DFT results

Calculations on BiCsMg in P4/nmm with PBEsol+SOC yield a formation energy from the elements of -0.51 eV/atom.
Calculations on 3C-CSi in F4̄3m (-1.5% biaxial strain in the (110) plane) with DFT-PBEsol yield a strain energy per atom of 8.413 meV atom⁻¹ and an avg. in-plane stress (+ = tension) of -8.793 GPa.
Calculations on MgCd4Se2Te3 in I-4m2 with DFT-PBEsol yield a hole effective mass (harmonic mean over directions) of 0.191 m_e.
With DFT-PBEsol, we obtain for GeIrPtSi in Pmn2₁ (-2% uniaxial strain along [010]) a unit cell dimension a of 3.624 angstrom, a cell parameter along the b axis of 5.391 angstrom, a c-axis lattice parameter of 6.132 angstrom, a calculated density of 13.53 g cm⁻³, an average nearest-neighbor distance of 2.435 angstrom and a minimum distance from Pt to its nearest neighbors of 2.442 angstrom.
With MACE-MPA-0 (machine-learned potential), we obtain for LaO₂SeTi in P4/mmm a volume per atom of 16.1 Å³/atom.
With rigid-ion Morse (force field), we obtain for GeSi3O8 in P2/m (-2.4% uniaxial strain along [100], other dimensions held) a strain energy per atom of 7.578 meV atom⁻¹ and a σ (uniaxial, tension positive) of -12.09 GPa.
With DFT-PBE, we obtain for WTeO6 in R-3 (+3% biaxial strain in the (0001) plane) a strain energy per atom of 6.528 meV atom⁻¹ and an avg. in-plane stress (+ = tension) of 3.106 GPa.
With DFT (r2SCAN), we obtain for Ru4Cu3Al3 in C2/m a volume per atom of 12.9 Å³/atom.
With PBE+D3(BJ), we obtain for ordered AlSe₀.₂₅S₀.₇₅ in P3m1 (on the lattice of Ga4SeS3) a computed electronic band gap of 1.09 eV.
With HSE06@PBE, we obtain for GeHfO₈Zr₂ in P4̄m2 a computed minimum vertical band gap of 2.246 eV.
Calculations on MgO₃Zn₂ in P3m1 (P3m1 order with 17% unlike pairs) with DFT-PBE yield a volume per atom of 12.3 Å³/atom.
With DFT-PBE, we obtain for Mn3Fe2Ni in Pmm2 (remark: doubtful) a DOS within ~0.2 eV of EF of 1.061 states/eV per atom, a near-EF spin polarization of 24.97 % and a largest on-site spin moment of 1.807 Bohr magnetons.